With r2SCAN meta-GGA, we obtain for IrY2O6 [P2_1/c, No. 14] (at 300 kelvin) a lattice thermal conductivity κL in the a direction of 4.0 W m⁻¹ K⁻¹, a b-direction phonon thermal conductivity kph of 4.8 W m⁻¹ K⁻¹ and a κL along c of 2.6 W m⁻¹ K⁻¹.
Calculations on PrRbSe2 [R-3m, No. 166] (at 300 kelvin) with r2SCAN+rVV10 yield a lattice thermal conductivity κL in the a direction of 3.7 W m⁻¹ K⁻¹, a b-direction phonon thermal conductivity kph of 3.7 W m⁻¹ K⁻¹ and a κL along c of 2.0 W m⁻¹ K⁻¹.